Calculated properties

crystal	symmetry	system	method	remark	result	expt.
RhSi (rhodium silicide)	Pnma	-	r2SCAN+rVV10//rev-vdW-DF2 in VASP	-	E$_{form}$ -0.8 eV per atom	RhSi (P213): formation enthalpy -122.17 kJ/mol
Si–C bond cleavage in the SiC or SiCO cluster model Si(OH)$_3$-CH$_2$SiH$_3$ by OH⁻ in aqueous solution	-	no further explicit waters, etchant at 1 mol/L, associative path	DLPNO-CCSD(T)/CBS//B3LYP-D4 plus ωB97M-V/SMD solvation	this method missed its lab check; with so few waters the separated reactants lie too high, so the etchant seems too reactive	relative Gibbs energy of the pre-reactive complex (25 °C, separated reactants as zero) -48.0 kJ/mol; Gibbs energy of activation Δ‡G for TS1 measured from the isolated reactants (formation of the Si-O bond, 25 °C) 13.3 kJ/mol; ΔG(separated reactants → intermediate adduct) at 25 °C -18.6 kJ/mol; Gibbs free energy change ΔG on going from the separated reactants to the second TS (Si–C scission and hydrogen transfer) at 25 °C 37.2 kJ/mol; Gibbs free energy of the product complex relative to the separated reactants at 25 °C -119.8 kJ/mol	-
hydroxylated α-cristobalite SiO$_2$(101) (4.9 OH/nm², single silanols)	-	etch step (*O)3ZrF + HF(g) → (*O)2ZrF2···*OH (HF adding across the Zr-O back bond; Zr in place of the reacting Si atom), simulation box with 1.63 nm² in-plane area	rev-vdW-DF2//r2SCAN+rVV10	r2SCAN+rVV10 missed its lab check on barriers; a lower path may exist	transition-state energy relative to the separated reactants -0.43 eV; reverse barrier height 0.36 eV	-
Ga dangling bond with two As and one O back-bond near the Al$_2$O$_3$/Ga-terminated GaAs(001) interface	-	0.5 Å into the GaAs from interface 2, the lower cation-terminated (001) face of GaAs against Al2O3, total charge +1, reaction: Ga-H → bare Ga + H in a nearby bond	DFT-r2SCAN	one path at one site in one model; only H's modes are counted; not checked against measurements	ZPE correction to E$_a$,fwd with ordinary hydrogen (protium) -0.068 eV; zero-point energy correction to the forward activation energy, with deuterium -0.048 eV; zero-point correction to the reverse barrier with hydrogen -0.054 eV; ΔZPE of the reverse barrier with deuterium -0.038 eV; reaction ZPE change, products minus reactants, with ¹H -0.014 eV; zero-point vibrational energy (ZPVE) correction to the energy of reaction, deuterium case -0.010 eV	-